Computed values

* oxygen-deficient m-Hf0.5Zr0.5O2, S.G. P21/c, 3.12% of the oxygen sublattice vacant without charge compensation, in-plane lattice fixed to the polar phase's (111) plane at 0% biaxial strain, most stable orientation of this phase, one Hf16Zr16O62 special quasirandom structure: PBEsol (remark: not checked against measurements; the monoclinic phase is strongly distorted) relative energy with respect to the ferroelectric Pca2_1 film 45.7 meV per formula unit
* tetragonal polymorph of Hf0.5Zr0.5O2 (P42/nmc), in-plane lattice fixed to the polar phase's (101) plane at 0% biaxial strain, most stable orientation of this phase, one Hf16Zr16O64 special quasirandom structure: r2SCAN (remark: the same calculation in r2SCAN+rVV10 missed its lab check) relative energy with respect to the ferroelectric Pca2_1 film 57.6 meV per formula unit
* monoclinic (P21/c) ZrO2 with Mg on 6.25% of the cation sites and compensating vacancies on 3.12% of the O sites, clamped to the polar phase's (001) plane at +2% biaxial strain, in its own lowest orientation, one quasi-random Zr30Mg2O62 cell: PBEsol (remark: not checked against measurements) relative energy with respect to the ferroelectric Pca2_1 film -83.5 meV per formula unit
* polar Pca2₁ ZrO2 containing Al on 12.5% of cation sites together with compensating O-site vacancies on 3.12% of O sites, in-plane lattice fixed to the polar phase's (111) plane at 0% biaxial strain, most stable orientation of this phase, one Zr28Al4O62 special quasirandom structure: LDA (remark: not checked against measurements; the polar phase is strongly distorted; the best-oriented polar phase is strongly distorted) relative energy with respect to the ferroelectric Pca2_1 film 0.0 meV per formula unit
* antipolar orthorhombic (Pbca) Hf0.5Zr0.5O2 with Sr on 3.12% of the cation sites and compensating vacancies on 1.56% of the O sites, clamped to the polar phase's (001) plane at 0% biaxial strain, in its own lowest orientation, one quasi-random Zr16Hf15SrO63 cell: LDA (remark: not checked against measurements) relative energy with respect to the ferroelectric Pca2_1 film -13.4 meV per formula unit
* antipolar orthorhombic (Pbca) HfO2 doped with 6.25 cat.% Y, charge-compensated by oxygen vacancies on 1.56% of the O sites, in-plane lattice fixed to the polar phase's (111) plane at -1% biaxial strain, most stable orientation of this phase, one Hf30Y2O63 special quasirandom structure: r2SCAN+rVV10 (remark: not checked against measurements) relative energy with respect to the ferroelectric Pca2_1 film -15.7 meV per formula unit
* antipolar orthorhombic (Pbca) HfO2 doped with 6.25 cat.% Gd, charge-compensated by oxygen vacancies on 1.56% of the O sites, in-plane lattice fixed to the polar phase's (111) plane at -2% biaxial strain, most stable orientation of this phase, one Hf30Gd2O63 special quasirandom structure: HSE06 on r2SCAN+rVV10 geometries (remark: not checked against measurements) relative energy with respect to the ferroelectric Pca2_1 film -10.8 meV per formula unit